crystal; system; functional; remark; ΔE_IS(Al 2p3/2) relative to Al bonded to 3 C in gaseous AlMe3 [eV]
hydroxyl-terminated hexagonal La2O3(0001) with a surface OH density of 10.0 nm⁻²; "Al atom (in C2H6Al; bonded to 2 C, and to 2 O of the surface) of the adsorbed product of the step O-H* + AlMe3 → O-AlMe2* + CH4, surface concentration Γ = 0.83 nm⁻²"; r2SCAN ΔSCF on r2SCAN+rVV10 geometries; "not checked against measurements; one of several forms of this termination; the surface is metastable, as it has a lower form; the product may have lower forms"; -1.84